DFT results

We ran r²SCAN+rVV10 on a (110)-oriented tetragonal Co2PdAl3 surface in #123 (5.9 Å film) and found that its surface energy is 2.2 J/m².

When a (010)-oriented monoclinic Na2TlAs surface in #11 (11.3 Å film) is calculated with HSE06 hybrid DFT, the surface energy is 0.4 J/m².

When a (110)-oriented orthorhombic SrCa3Ge2 surface in #26 (12.8 Å film) is calculated with optPBE-vdW (remark: doubtful: it includes the strain energy of another functional's geometry), the surface energy is 0.8 J/m².

We ran DFT (PBEsol) on a (110)-oriented tetragonal Cr8Ru surface in #139 (18.1 Å film) and found that its surface energy is 3.7 J/m².

When a (10-10)-oriented rhombohedral CoNi2Zn surface in #166 (3.6 Å film) is calculated with DFT (PBEsol), the surface energy is 2.2 J/m².

When a (010)-oriented orthorhombic Sc3NiZn2 surface in #65 (13.7 Å film) is calculated with r2SCAN meta-GGA, the surface energy is 1.4 J/m².

When a (100)-oriented orthorhombic antimony oxysulfide surface in #36 (5.8 Å film) is calculated with DFT (PBEsol), the surface energy is 0.5 J/m².

We ran DFT (PBEsol) on a (100)-oriented tetragonal YAu2Ga2 surface in #139 (4.0 Å film) and found that its surface energy is 1.2 J/m².

We ran WC on a (110)-oriented tetragonal Ta2WMn surface in #123 (11.0 Å film) (remark: doubtful: it includes the strain energy of another functional's geometry) and found that its surface energy is 3.2 J/m².

We ran DFT (PBEsol) on the (100) surface of CaRuBN in P4/nmm (7.1 Å film) and found that its surface energy is 1.8 J/m².

We ran DFT (PBEsol) on a (110)-oriented cubic VCrMnGe surface in #216 (8.1 Å film) (remark: doubtful) and found that its surface energy is 2.4 J/m².

We ran optB86b-vdW on a (11-20)-oriented trigonal YScAu2Ga2 surface in #164 (8.8 Å film) (remark: doubtful: it includes the strain energy of another functional's geometry) and found that its surface energy is 1.6 J/m².